Computed values

Task: estimate the ωB97M-V//r2SCAN+rVV10 result for the reaction O-H* + SiH3(NSi2H6) → O-SiH3* + disilazane (first ligand exchange) on m-HfO<sub>2</sub>(-111) surface with mixed hydroxylation, 2.3 bridging and 2.3 terminal OH per nm² (1.31 nm² supercell) (remark: r2SCAN+rVV10 missed its lab check on barriers; other bonds change too).
Answer: transition-state energy relative to the separated reactants -0.54 eV, energy barrier of the reverse surface reaction, from adsorbed products 0.48 eV and overall reaction barrier, maximum energy rise from any state to a subsequent state, including product desorption 0.48 eV

Task: estimate the r2SCAN+rVV10 result for PhSH adsorbed on β-Si3N4(0001) with 6.0 F and 6.0 NH per nm² (molecularly adsorbed at 0.67 per nm²).
Answer: d<sub>min</sub>(H···S) for N-H···S hydrogen bonds donated by the surface 2.58 Å

Task: estimate the r2SCAN-D4//PBE0-D3(BJ) result for the gas-phase reaction Ge(NEt2)4 → Ge(NHEt)(NEt2)3 + C2H4 (remark: not checked against measurements).
Answer: one-step activation enthalpy at 298 K 258.6 kJ/mol

Q: What does r2SCAN on r2SCAN+rVV10 geometries give for an O atom (in MoO2; bonded to Mo, and to 2 Mo of the surface) of the adsorbed product of the step MoO2Cl* → MoO2* + Cl* (earlier: MoO2Cl2 dissociates at its bond to Cl) on clean Mo(110) surface (surface concentration Γ = 0.89 nm⁻²) (remark: the product may have lower forms)?
A: The ground-state partial charge on O from Bader analysis is -1.10 e, the Bader charge on O in the core-hole state, including the charge of the hole is -0.77 e and the number of electrons gained by the adsorbate on core-hole formation from Bader analysis, which overestimates the charge transfer is 0.78.

Task: estimate the RPBE on r2SCAN geometries result for slip by [001] on (010) in TiSi in Pnma (between atomic planes 1.82 Å apart, axes b < c < a) (remark: not checked against measurements).
Answer: unstable stacking fault energy γ<sub>usf</sub> with relaxation only normal to the slip plane 2027 mJ/m²

Q: What does r2SCAN+rVV10 on rescaled rev-vdW-DF2 geometries give for Cl_Ti in γ-TiAl(110) (Al termination, site depth 4.2 Å) (hkl relative to the axes of the 4-atom unit cell) (remark: the same calculation in rev-vdW-DF2 missed its lab check on pure metals; the slab may have a lower magnetic state)?
A: The Cl_Ti defect formation energy with chemical potentials fixed by gas-phase HCl minus ½ H<sub>2</sub> for Cl and the elemental solid for Ti is 2.43 eV.

Q: What does DFT-PBEsol give for a sodium substitutional on zinc in GaInO<sub>4</sub>Zn in R3m (ordered cell, defect charge -1) (remark: its small supercell probably lowers the symmetry)?
A: The on-site IFC of Na (softest axis) is 6.0 eV/Å², the on-site force constant of Na along the intermediate principal axis is 6.2 eV/Å² and the Na self-force constant along the stiffest principal axis is 7.8 eV/Å².

Task: estimate the ωB97M-V//ωB97X-D3(BJ) result for the gas-phase dissociative ionization e⁻ + As(OEt)3 → As(OEt)2⁺ + OEt + 2 e⁻ (remark: not checked against measurements; a structure keeps a stray imaginary mode).
Answer: thermochemical onset at 0 K 9.99 eV

Task: estimate the transition-state theory on ωB97M(2)//PBE0-D3(BJ) result for the gas-phase reaction MnCp2 + NH3 → MnCp(NH2) + CpH (remark: not checked against measurements; the saddle lies below the separated products; a ground state's spin is unsure; the barrier from the reactants' complex may be much higher).
Answer: log10 of the effective first-order rate constant in s⁻¹ for 100 Pa of coreactant at 200 °C -6.9, log10 of the effective first-order rate constant in s⁻¹ for 100 Pa of coreactant at 300 °C -5.3 and log10 of the effective first-order rate constant in s⁻¹ for 100 Pa of coreactant at 400 °C -4.2

Task: estimate the DFT-HSE06 result for interstitial F in rutile GeO2 in P42/mnm (in the lowest form on its migration path) (remark: a rival form or path lies close; not checked against measurements).
Answer: V<sub>rel</sub> (q = -1, E<sub>F</sub> = VBM) 7.5 Å3 and charge-state -1 relaxation volume, Fermi level pinned to the conduction band edge -1.0 Å3

Q: What does DFT-HSE06 give for interstitial H near the interface of HfO<sub>2</sub>/SiO<sub>2</sub> on Si(110) (2.7 Å into the amorphous SiO2 from interface 3, the second interface of SiO2 with HfO2, bonded to 1 O at charge +1, bonded to 1 Hf at charge -1, Fermi level at the VBM of Si, against H2 molecules) (remark: one site in one model; its depth differs with its charge; not checked against measurements)?
A: The formation energy of the defect with charge q = +1 is 0.12 eV and the formation energy of the defect with charge q = -1 is 2.26 eV.

Task: estimate the DFT-r2SCAN result for wurtzite GaN with Gd on 25% of the cation sites (stress-free, one quasi-random Ga36Gd12N48 cell, single domain) (remark: the same calculation in r2SCAN+rVV10 missed its lab check).
Answer: piezoelectric strain constant d<sub>33</sub> 9.1 pm/V, piezoelectric strain constant d<sub>31</sub> -4.2 pm/V, piezoelectric strain constant d<sub>15</sub> -4.9 pm/V and effective thin-film piezoelectric constant d33,f, clamped in plane, along c 5.35 pm/V

Q: What does CCSD(T)//ωB97X-D3(BJ) give for the SiF<sub>2</sub>Cl⁺ + F + 2e⁻ channel in electron ionization of gaseous SiF<sub>3</sub>Cl (remark: not checked against measurements)?
A: The thermochemical onset at 0 K is 15.49 eV.

Q: What does RPBE//r2SCAN+rVV10 give for the reaction SiH3CH3(g) → SiH2CH3* + H* (dissociative adsorption) at two bonded surface atoms (bare Si and bare Si) on otherwise H-covered Si(110) (1.25 nm² cell) (remark: r2SCAN+rVV10 missed its lab check on barriers)?
A: The activation barrier relative to the adsorbed state is 0.37 eV, the transition-state energy relative to the separated reactants is 0.47 eV, the ΔE‡_rev is 2.10 eV and the overall barrier height, largest energy difference between any state and a later, higher one is 0.47 eV.

Task: estimate the r2SCAN+rVV10 with PBEsol's Born charges and ε∞ result for TiO<sub>2</sub>:Al (rutile, 2 Al_Ti + 1 V_O in 16 f.u.) (lowest arrangement found, (101) film strained 50% of the way to the lattice of SnO2, space group P1, the ideal rutile cell's axes, single domain at 0 K and fixed strain) (remark: this method missed its lab check; the rutile cell can't hold a distortion that may lower it; for one orientation of the dopants; the cell is polar, so this may be a frozen ferroelectric's response; undoped rutile TiO2 comes out much too soft).
Answer: smallest eigenvalue of the static dielectric tensor 64.0, middle principal value of the diagonalised static permittivity tensor 84.8 and ε<sub>static</sub> (largest eigenvalue) 166

Q: What does ωB97M-V/SMD//B3LYP-D4 give for the aqueous cleavage of the Ge-H bond of GeH(GeH3)F-H (a cluster model of germanium) by water (3 further explicit waters, in pure water, an alternative to the lowest path found, direct path with no adduct) (remark: this method missed its lab check; ωB97M-V's barriers for Ge and SiGe are far above those from measured etch rates)?
A: The Δ‡G at 25 °C (greatest increase from the reactants or any preceding local minimum) is 145.9 kJ/mol.

Q: What does LAK on r2SCAN geometries give for an O atom (bonded to 3 Ga; 2.59 Å from the defect) at an O vacancy (charge 0; the missing O was bonded to 1 Ga and 2 Zn; nearest metals Zn at 1.3 Å, Ga at 1.8 Å, Zn at 2.8 Å, Ga at 3.0 Å and Zn at 3.1 Å) in amorphous ternary oxide containing gallium and zinc in a mole ratio of 2 to 1 (remark: such values missed their lab check; a learned potential made the glass; includes a lasting rearrangement of the glass)?
A: The ¹⁷O C_Q is 4.60 MHz.

Q: What does r2SCAN+rVV10 give for the band of the torsion of CH3 bonded to N (mixed with the skeletal bend at Hf bonded to three N and Si; motion of the slab's own bonds; 4 modes per cell) at the reacting site after the step Si-H* + Hf(NMe2)4 → Si-Hf(NMe2)3* + HNMe2 on hydrogen-covered (100) face of Si<sub>0.5</sub>Ge<sub>0.5</sub> (2×1 phase, one H bound to each dimer atom) (1.2 nm² surface cell) (remark: one random arrangement of the alloy; the product may have lower forms)?
A: The ω<sub>harm</sub> (intensity-weighted mean) is 316 cm^-1 and the harmonic wavenumber after deuteration (H → D) is 265 cm^-1.

Q: What does r2SCAN+rVV10 give for polar orthorhombic (Pca21) ZrO<sub>2</sub> with Ge on 6.25% of the cation sites ((111) film, ε<sub>xx</sub> = ε<sub>yy</sub> = +2%, single SQS cell (Zr<sub>30</sub>Ge<sub>2</sub>O<sub>64</sub>), lowest unconstrained switching pathway found, 32 f.u. switched) (remark: not checked against measurements; the polar phase is strongly distorted; the path passes a structure below both polar states)?
A: The polarization switching barrier is 1.6 meV per formula unit.

Q: What does binary-encounter-Bethe (BEB) theory on Hartree-Fock orbitals with an ωB97M-V threshold give for gaseous TiCpCl (name: chloro(cyclopentadienyl)titanium) (remark: not checked against measurements; Hartree-Fock's electronic state may differ from DFT's)?
A: The total electron-impact ionization cross section at 50 eV is 16.4 Å², the total electron-impact ionization cross section at 70 eV is 17.3 Å², the total electron-impact ionization cross section at 100 eV is 16.8 Å², the total electron-impact ionization cross section at 200 eV is 13.3 Å², the total electron-impact ionization cross section at 500 eV is 7.84 Å² and the total electron-impact ionization cross section at 1000 eV is 4.76 Å².

Q: What does r2SCAN+rVV10 give for wurtzite AlN doped with 33.3% Gd on the cation sites ((0001) thin film under +1% biaxial strain, one quasirandom Al<sub>32</sub>Gd<sub>16</sub>N<sub>48</sub> supercell) (remark: not checked against measurements)?
A: The c-axis longitudinal acoustic velocity with piezoelectric stiffening is 6.90 km/s.

Q: What does scalar-relativistic r2SCAN give for a single gas-phase pair of neutral Pd and Ta atoms (putative electronic ground state)?
A: The highest occupied molecular orbital energy at a separation of 0.9 Å is -4.18 eV, the highest occupied molecular orbital energy at a separation of 1 Å is -4.44 eV, the highest occupied molecular orbital energy at a separation of 1.1 Å is -4.31 eV, the highest occupied molecular orbital energy at a separation of 1.2 Å is -4.01 eV, the highest occupied molecular orbital energy at a separation of 1.3 Å is -3.65 eV and the highest occupied molecular orbital energy at a separation of 1.4 Å is -3.69 eV.

Q: What does CCSD(T)//ωB97X-D3(BJ) give for the gas-phase ligand-exchange reaction of MoO<sub>2</sub>F<sub>2</sub> with SiH<sub>3</sub>N(CH<sub>3</sub>)<sub>2</sub> to form MoO<sub>2</sub>(N(CH<sub>3</sub>)<sub>2</sub>)F and SiH<sub>3</sub>F (remark: not checked against measurements)?
A: The ΔH of reaction at 298 K is -74.5 kJ/mol.

Task: estimate the ωB97M-V/SMD//B3LYP-D4 with 12 explicit outer waters and a learned potential's vibrations result for the aqueous conversion of [Ge(C2H3O2)(OH)3(H2O)] (trigonal bipyramidal, singlet, ligand bound by 1 carboxyl O) to [Ge(C2H3O2)(OH)3] (tetrahedral, singlet, ligand bound by 1 carboxyl O) (balanced by liquid water; ligand, in any protonation state: acetate) (remark: not checked against measurements; unsure by about 10 kJ/mol).
Answer: standard Gibbs free energy change at 25 °C 4.0 kJ/mol

Task: estimate the PBE0-D3(BJ)//ωB97X-D3(BJ) result for the gas-phase dissociative ionization e⁻ + RhFCl → RhCl⁺ + F + 2 e⁻ (remark: not checked against measurements).
Answer: thermochemical onset at 0 K 12.86 eV

Q: What does rev-vdW-DF2//r2SCAN+rVV10 give for the reaction Ru(EtCp)2 → C14H17Ru* + H* (by C-H scission; Ru(EtCp)2 = bis(ethylcyclopentadienyl)ruthenium) on clean Co(0001) surface (surface cell area 0.84 nm²) (remark: r2SCAN+rVV10 missed its lab check on barriers; crowded by its periodic images; the saddle may be that of another motion)?
A: The transition-state energy relative to the separated reactants is -0.39 eV.

Task: estimate the r2SCAN + T-matrix and Boltzmann transport result for Pt on C's site in C in Fd-3m (charge -1, 3 unpaired electrons, no free-carrier scattering) (remark: this method missed its lab check on dopants that give free carriers; leaves out scattering by the defect's spin or reorientation).
Answer: κ<sub>ph</sub> (T = 300 K, n<sub>def</sub> = 1 × 10¹⁷ cm⁻³) 2310 W m⁻¹ K⁻¹, κ<sub>L</sub> at 300 K with 1 × 10¹⁸ defects/cm³ 2150 W m⁻¹ K⁻¹, lattice heat conductivity for 1 × 10¹⁹ defects per cubic centimeter at 300 K 1430 W m⁻¹ K⁻¹ and lattice thermal conductivity κ<sub>L</sub> (300 K, 1e20 defects/cm³) 438 W m⁻¹ K⁻¹

Task: estimate the DFT-r2SCAN result for a Zn atom (bonded to 4 O; 3.66 Å from the defect) at an O vacancy (charge 0; the missing O was bonded to 3 In and 1 Zn; nearest metals Zn at 1.6 Å, In at 1.9 Å, In at 2.5 Å, In at 2.9 Å and In at 3.1 Å) in a-In–Ga–Zn–O with cation ratio In:Ga:Zn = 3:1:2 (remark: such values missed their lab check; a learned potential made the glass; it may ionize in a larger cell).
Answer: ⁶⁷Zn C_Q 31.0 MHz and η<sub>Q</sub> 0.77

Task: estimate the DFT-r2SCAN result for Co on Ti's site in anatase TiO2 in I41/amd (in its lowest form at each charge) (remark: the supercell may bias an open shell's anisotropy; not checked against measurements).
Answer: strain derivative of the defect formation energy, dE_f/dε, for biaxial tension in the (001) plane, q = -2, E<sub>F</sub> at the VBM -159 meV/% and strain sensitivity of the charged-state formation energy at the VBM, q = -2, uniaxial tensile stress along [100], signed per unit tensile strain -64 meV/%

Q: What does ωB97M-V//ωB97X-D3(BJ) give for the gas-phase dissociation PH2(NCO)⁺ → PH(NCO)⁺ + H (remark: not checked against measurements)?
A: The D(0 K) is 2.36 eV.

Task: estimate the ωB97M-V//ωB97X-D3(BJ) result for the gas-phase dissociation W(NtBu)(NMe2)2⁻ → W(NtBu)(NMe2) + NMe2⁻ (remark: not checked against measurements; a ground state's spin is unsure).
Answer: D(0 K) 3.91 eV

Task: estimate the CCSD(T)//ωB97X-D3(BJ) result for the unimolecular decomposition of SiClI<sub>2</sub>(g) to SiClI(g) and I(g) (remark: not checked against measurements).
Answer: dissociation energy at 0 K 1.39 eV